DFT results

When a (110)-oriented Co3In2O8 surface (No. 12) (film 4.9 angstroms in thickness) is calculated with r2SCAN, the net spin moment is 0.38 Bohr magnetons per atom.

We ran PBEsol on a (101)-oriented Co2Cu2Al surface (No. 139) (film 8.2 angstroms in thickness) and found that its net spin moment is 0.42 Bohr magnetons per atom.

When hcp Er is calculated with HISS, the net spin moment is 2.18 Bohr magnetons per atom. Experimentally, Er (P63/mmc) has a saturation moment per atom of 9.1 μB.

We ran MS-PBEl on RhCo3 (No. 194) and found that its net spin moment is 1.53 Bohr magnetons per atom.

When TiRhCoSn (F-43m) is calculated with HSE06 (remark: not the ground state), the net spin moment is 0.50 Bohr magnetons per atom.

We ran r2SCAN on the (101) surface of Hf5Mn4Fe (P4/mmm) (12.2 Å film) (remark: doubtful) and found that its net spin moment is 1.05 Bohr magnetons per atom.

We ran PBEsol on the (100) surface of FeCoPt (Imm2) (5.3 Å film) and found that its net spin moment is 1.73 Bohr magnetons per atom.

When HfVS2Se2 (No. 8) is calculated with LDA, the net spin moment is 0.17 Bohr magnetons per atom.

We ran r2SCAN on the (010) surface of W2TiVO8 (Imm2) (10.1 Å film) and found that its net spin moment is 0.16 Bohr magnetons per atom.

When ordered VMo0.5W0.5O5 (No. 81) is calculated with HSE06, the net spin moment is 0.14 Bohr magnetons per atom.

We ran PBEsol on L21 TmAg2In and found that its net spin moment is 0.35 Bohr magnetons per atom.

When a (001)-oriented Ti5MnIr6 surface (No. 10) (film 6.6 angstroms in thickness) is calculated with r2SCAN (remark: not the ground state), the net spin moment is 0.31 Bohr magnetons per atom.

When the (010) surface of Ti5FeN6 (C2/m) (4.5 Å film) is calculated with r2SCAN (remark: not the ground state), the net spin moment is 0.28 Bohr magnetons per atom.

We ran r2SCAN on a (11-20)-oriented MnFePdNi surface (No. 156) (film 7.7 angstroms in thickness) and found that its net spin moment is 1.97 Bohr magnetons per atom.

When a (11-20)-cut slab of PdNi (thickness ~8 Å, Fe replacing the outermost Pd atoms) is calculated with GAM, the net spin moment is 0.99 Bohr magnetons per atom.

When Ti3Ag4 (No. 139) is calculated with PBEsol, the net spin moment is 0.08 Bohr magnetons per atom.